Calculated properties

C₁₁H₈BrHgI₂N₃O [C2/m] | r²SCAN+rVV10 | E_form -0.08 eV atom⁻¹
Tl₂SHCl [P2₁/m] | r²SCAN+rVV10 | E_form -0.65 eV atom⁻¹